Computed values

compound; case; theory; remark; result
Si(100)-(2×1), with one NH2 and one H on each dimer, and every NH2 on the same side of the row; band of the Si-N stretch of NH2 bonded to Si (2 modes per cell) at the reacting site after the step N-H* + HfCl4 → N-HfCl3* + HCl, 1.2 nm² cell; r2SCAN+rVV10; the product may have lower forms; "mean length of the stretching bonds 1.745 Å; Cartesian force constant between the bond's two atoms (along the bond) 19.8 eV/Å²"
SiO2(101) (α-cristobalite, 4.9 single silanols/nm²); "band of the Mo-O stretch of OH bonded to Mo (mixed with the torsion of OH bonded to Mo; 2 modes per cell) at the reacting site after the step O-MoOCl3* + H2O → O-MoOCl2(OH)* + HCl (earlier: MoOCl4 binds at O-H and loses Cl as HCl), computational cell 1.6 nm² in area"; rev-vdW-DF2; the product may have lower forms; mean length of the stretching bonds 1.836 Å
β-phase Si3N4 (0001) surface with areal densities of 6.0 OH/nm² and 6.0 NH/nm²; "band of the antisymmetric C-H stretch of CH3 bonded to N (the higher in wavenumber of 2 such; 3 modes per cell) at the reacting site after the step O-H* + Hf(NMe2)4 → O-Hf(NMe2)3* + HNMe2, computational cell 1.5 nm² in area"; GGA-PBEsol; the product may have lower forms; mean length of the stretching bonds 1.103 Å
clean Mo(110); band of the symmetric C-H stretch of CH3 bonded to N (one mode per cell) at the reacting site after the step SiMe3(NMe2) → SiMe3* + NMe2*, computational cell 1.1 nm² in area; GGA-PBEsol; the product may have lower forms; mean length of the stretching bonds 1.118 Å